Simulation summary

Compound  Space group  Theory  First-neighbor distance r(Zn–I) [Å]  First-neighbor distance r(In–I) [Å]  First-neighbor distance r(Cs–I) [Å]
CsZnInI4  P21/m  r2SCAN+rVV10  2.59  3.36  3.74